First-principles data

crystal  space group  system  method  remark  result
trivalent silicon defect (neighbors: 2 Ge + 1 Si) near the interface of Si-lattice-matched strained Si0.75Ge0.25(001) with a HfO2-on-SiO2 dielectric  -  0.6 Å into the Si0.75Ge0.25 from interface 4, the lower (001) face of Si0.75Ge0.25 against SiO2, total charge 0, reaction: Si• + HCl → Si-Cl + H  r²SCAN+rVV10  one path at one site in one model; a route with other bond changes is lower; the released atom ends up bonded, not free; not checked against measurements  TS energy referenced to the separated reactants, neutral dangling bond and gas-phase HCl 1.19 eV
underdense amorphous InGaZnO4 of density 5.53 g/cm³  -  O atom (bonded to 3 Ga; 3.22 Å from the defect) at an O vacancy holding one H (charge -1; as H on metal; the missing O was bonded to 1 Ga and 2 Zn; nearest metals Zn at 1.8 Å, Zn at 2.5 Å, Ga at 2.7 Å, Zn at 3.4 Å and Ga at 3.8 Å)  HSE06 on r²SCAN geometries  such values missed their lab check; a learned potential made the glass; metals trap two of the electrons, and in HSE06 such forms are almost never as stable as charge +1  C_Q(¹⁷O) 5.36 MHz
bare NiSi(010), in the setting Pnma, whose b is the shortest axis  -  intact adsorbed OH, coverage 0.89 per nm²  r²SCAN on r²SCAN+rVV10 geometries  the thin slab distorts; the surface is metastable, as it has a lower form  work function with the adsorbate present 4.83 eV
aqueous equilibrium [ZrF2(OH)2(H2O)2] + HF + H2O ⇌ [ZrF3(OH)(H2O)4]  -  -  DLPNO-CCSD(T)/CBS//B3LYP-D4 plus ωB97M-V/SMD solvation with no outer waters  not checked against measurements, and ωB97M-V/SMD's mean absolute error on binding constants is 8.1 log units  common logarithm of the reaction equilibrium constant at 25 °C 3.7
Y3Ge4  Cmcm  r2SCAN structure, axes a < b < c  PBEsol + Boltzmann transport with a constant mean free path  the same calculation in r2SCAN missed its lab check  apparent Hall density at T = 295 K based on the magnitude of the average RH 1.00 ×10²² cm⁻³; Hall mobility per nm of mean free path at 295 K 2.21 cm²/(V s)
formation of MoNF4* and HF* from Mo(HF)NF4* on the Mo/N-terminated (001) facet of β-phase Mo2N  -  -  rev-vdW-DF2  this method puts whole depositions too far uphill  ΔE_rxn (species adsorbed separately) -1.27 eV
Zr  P63/mmc  Bi on Zr's site at the I2 stacking fault on (0001)  PBEsol on r²SCAN geometries  not checked against measurements  E_seg at the site nearest the fault plane, negative for binding -0.327 eV
inverse spinel SnZn2O4  P4_122  silicon atom occupying a zinc lattice site, 4c Wyckoff site, 4 O neighbors, mean distance 1.99 Å  r2SCAN  -  shortest Si–O bond length, q = +2 1.66 Å; magnitude of the Si displacement from its lattice site for defect charge +2 0.02 Å
dissociation of adsorbed CH2CHC into CHCHC* and H* on Al-terminated θ-CuAl2(001)  -  -  harmonic transition-state theory on RPBE//rev-vdW-DF2  -  log10(kf/s⁻¹) at 200 °C -1.2; log10(kf/s⁻¹) at 300 °C 1.3; log10(kf/s⁻¹) at 400 °C 3.1; log10 of the reverse rate constant in s⁻¹ at 300 °C, per site at unit coverages 4.6
(OH + H)/GaN(10-10) (one Ga-OH bond per top Ga, one N-H bond per top N)  -  surface N atom (bonded to H and 3 Ga; donating an H bond to O; 1.7 Å below the surface's top heavy atom; one of 6 alike)  HSE06 ΔSCF on r²SCAN+rVV10 geometries  its lab check passed, but had no case like this  EB(N 1s) (E_vac = 0, calibrated to one experimental line) 403.21 eV; N 1s core-level shift with respect to the substrate line 0.88 eV
additional molybdenum atom in an amorphous SiOCN matrix containing 11% hydrogen  -  q = +2, EF = Eg/2 above the VBM, average of the lowest-energy sites of all cells  r2SCAN  not checked against measurements; the glass is a bond-switching model; the glass settled further in some cells  solution energy referenced to bulk Mo 5.30 eV; dissolution energy with respect to a free Mo atom -0.31 eV
a-HfO2 with a surface OH coverage of 6.7 per nm²  -  methoxo(methyl)bis(methylcyclopentadienyl)hafnium adsorbed on a full inhibitor layer of aniline (bound by aniline + OH* → C6H6N* + H2O; 4.2 per nm²), less one molecule per cell,, simulation cell cross-section 1.19 nm²  rev-vdW-DF2//r²SCAN+rVV10  not checked against measurements; one patch of a glass that a learned potential made  E_ads of the molecule (negative = bound) -0.73 eV
Ta(NtBu)(NMe2)3 adsorbed on α-cristobalite SiO2(101) with 4.9 single silanols per nm²  -  molecular adsorption, coverage 0.61 nm⁻²  RPBE-D3//r²SCAN+rVV10  the same calculation in r2SCAN+rVV10 missed its lab check; at best metastable, as a reacted form is lower in r2SCAN+rVV10  adsorption energy, negative when adsorption is favourable -1.11 eV
gaseous TaCl4(acac)  -  name: (acetylacetonato)tetrachlorotantalum  binary-encounter-Bethe (BEB) theory on Hartree-Fock orbitals with an ωB97M-V threshold  not checked against measurements; Hartree-Fock's electronic state may differ from DFT's  electron-impact total ionization cross section (TICS) at 10 eV 0.0520 Å²; electron-impact total ionization cross section (TICS) at 12 eV 0.398 Å²; electron-impact total ionization cross section (TICS) at 15 eV 2.84 Å²; electron-impact total ionization cross section (TICS) at 20 eV 8.96 Å²; electron-impact total ionization cross section (TICS) at 30 eV 18.2 Å²; electron-impact total ionization cross section (TICS) at 50 eV 26.3 Å²
10-cation-layer free-standing (11-20) slab of hexagonal wurtzite ZnO (P63mc)  -  with 3 adsorbed HF per face in a 29 Å² surface unit cell  r²SCAN+rVV10  not checked against measurements  σ_surf along the 5.20 Å cell vector (tension-positive convention) 0.54 N/m; surface stress perpendicular to the 5.20 Å cell edge (tensile positive) -0.27 N/m; absolute value of the shear surface stress τxy with x parallel to the 5.20 Å lattice vector 0.28 N/m
reaction BC* → B* + C* on Si-terminated tetragonal WSi2(112)  -  -  harmonic transition-state theory on r²SCAN+rVV10//rev-vdW-DF2  the same calculation in rev-vdW-DF2 missed its lab check on barriers; an adsorbed atom has sunk below the surface; the surface itself rearranges  log10 of the reverse rate constant in s⁻¹ at 300 °C, per site at unit coverages 4.2